- Pb2CeF8 (C2/m): r2SCAN+rVV10 electron effective mass 19.00 m_e
- NaSnF₅ (sodium tin fluoride) (C2/c): r2SCAN meta-GGA electron effective mass 0.73 m_e
- C₁₂H₂₄Br₈Fe₃N₂₄ (P-3): r2SCAN+rVV10 electron effective mass 37.00 m_e
- Rb-Au-Bi compound Rb₂AuBi (Cmcm): r2SCAN+rVV10 electron effective mass 0.27 m_e
- LiTl₃Mn₂Cl₈ (lithium thallium manganese chloride) (P-3m1): r2SCAN+U+rVV10 electron effective mass 1.20 m_e
- KCaCuF₆ (potassium calcium copper fluoride) (Imma): r2SCAN meta-GGA electron effective mass 6.10 m_e
- Li₂RuTeO₆ (Pnn2): r2SCAN meta-GGA electron effective mass 4.30 m_e
- NaLiPbSe₂ (sodium lithium lead selenide) (C2/m): r2SCAN+rVV10 electron effective mass 0.27 m_e
- C8H10Cl2N6Zn (C2/c): r2SCAN+rVV10 electron effective mass 3.80 m_e
- La₃AgSnSe₇ (lanthanum silver tin selenide) (P6₃): r2SCAN+rVV10 electron effective mass 0.89 m_e
- PbIn₂NpBr₈ (lead indium neptunium bromide) (P2/m): r2SCAN+rVV10 electron effective mass 9.00 m_e
- Rb₂HfS₃ (rubidium hafnium sulfide) (Cmcm): r2SCAN+rVV10 electron effective mass 0.71 m_e
- Li₈PdO₆ (lithium palladium oxide) (R-3): r2SCAN meta-GGA electron effective mass 4.00 m_e
- Cs2NaAlH6 (Fm-3m): r2SCAN meta-GGA electron effective mass 0.40 m_e
- Bi₂InS₄F (C2/m): r2SCAN meta-GGA electron effective mass 0.88 m_e
- MgCd₂Se₃ (magnesium cadmium selenide) (Imm2): r2SCAN+rVV10 electron effective mass 0.16 m_e
- Pb2RuCl8 (C2/m): r2SCAN+rVV10 electron effective mass 28.00 m_e
- C₁₀H₁₀AuClN₂S₂ (C2/c): r2SCAN+rVV10 electron effective mass 3.90 m_e
- Na₂U₂SiO₈F₂ (I4₁/amd): r2SCAN meta-GGA electron effective mass 36.00 m_e
- LaCo₃Cr₄O₁₂ (lanthanum cobalt chromium oxide) (Im-3): r2SCAN+U electron effective mass 41.00 m_e
- Cs2NaInP2 (Ibam): r2SCAN+rVV10 electron effective mass 0.63 m_e
- Mn3ClF5 (Cmmm): r2SCAN+U electron effective mass 0.51 m_e
- Cs₂NaCl₃ (cesium sodium chloride) (Cmcm): r2SCAN+rVV10 electron effective mass 0.45 m_e
- Cs₂CuScI₆ (cesium copper scandium iodide) (Fm-3m): r2SCAN+rVV10 electron effective mass 0.63 m_e
- Na₄Cr₃VO₈ (sodium chromium vanadium oxide) (R-3m): r2SCAN+U electron effective mass 9.80 m_e
- Rb₂AuPuO₆ (rubidium gold plutonium oxide) (I4/mmm): r2SCAN meta-GGA electron effective mass 4.00 m_e
- CsNaSbCl6 (P312): r2SCAN+rVV10 electron effective mass 46.00 m_e
- BaTcH₉ (barium technetium hydride) (P6₃/mmc): r2SCAN meta-GGA electron effective mass 1.30 m_e
- NaCu₂PSe₄ (I-42m): r2SCAN meta-GGA electron effective mass 0.22 m_e
- Cs₂SnBr₄Cl₂ (C2/m): r2SCAN+rVV10 electron effective mass 0.66 m_e
- Ag3NpCl7 (Cm): r2SCAN+rVV10 electron effective mass 7.10 m_e
- NiIrO₄ (nickel iridium oxide) (Cmmm): HSE06 hybrid DFT electron effective mass 1.10 m_e